compound & symmetry & system & method & formation energy [eV] \\
\hline
Ba2ScTaO6 & P4/mmm & neutral Sc-on-Ta antisite, 40-atom cell, from the pure elements & r²SCAN+rVV10 & 4.06 \\
C2 Ga1 Mg1 V4 & P$\bar{6}$m2 & neutral antisite gallium on the magnesium sublattice, 32 atoms per supercell, pure elements as reference & r²SCAN & -1.24 \\